| compound | symmetry | case | method | remark | result |
|---|---|---|---|---|---|
| CdIn2GeN4 | I-42m | - | MACE-MPA-0+D3(BJ) (machine-learned potential) | - | C44 71.83 GPa; polycrystalline Poisson's ratio ν (Hill average) 0.340; polycrystalline longitudinal sound velocity 5.330 km/s; aggregate shear-wave velocity VS 2.628 km/s; Debye temperature ΘD from the average sound velocity 360.8 K |
| Rh-Ni compound RhNi3 | Pm-3m | (111) face, 8.2 Å film | DFT (LDA) | - | net spin moment 0.64 Bohr magnetons per atom |
| Ta3Nb5 | Im-3m | - | HSE12+SOC | - | V/N 18.0 Å³/atom |
| RuInO4 | P2/c | (001) surface, 10.4 Å film | DFT-HSE06 | not the ground state | valence band maximum below the vacuum level 6.73 eV |
| GaTeSiAs | P3m1 | sheet, 1 layer | HSE06+D3 | doubtful | calculated bandgap energy 1.96 eV |
| Ta-Nb compound Ta8Nb5 | P-1 | Ta_Nb (q = 0) center (site 3 of 3), 26-atom cell, Ta-rich | MACE-MPA-0 (machine-learned potential) | - | energy of formation 0.00 eV |
| Ag2MnGeS4 | I-4 | V_Mn (q = 0) center, 32-atom cell, from the pure elements | WC | doubtful: it includes the strain energy of another functional's geometry | energy of formation 2.37 eV |
| USb | Pm-3m | (110) surface, 10.4 Å film | PBEsol+SOC | - | electronic density of states near the Fermi level (within about 0.2 eV) 2.674 states/eV per atom; maximum spin magnetic moment on a single atom 2.366 Bohr magnetons; largest magnitude of the atomic orbital moment μL 2.665 Bohr magnetons |
| Cd4P7Te | P1 | far pair | PET-OMat-S (machine-learned potential) | - | pair interaction energy E_int (negative values indicate attraction) 0.045 eV |
| YCu4 | I4/mmm | - | optB86b-vdW | - | electronic density of states near the Fermi level (within about 0.2 eV) 0.441 states/eV per atom |
| Sr-Mg-Pd-Ga compound SrMgPd2Ga | I-4m2 | V_Pd (q = 0) center, 25-atom cell, from the pure elements | PET-OMAD-S (machine-learned potential) | - | energy of formation 1.49 eV |
| Zr2ScRhCu2Al3 | Amm2 | - | DFT-r2SCAN | - | V/N 16.8 Å³/atom |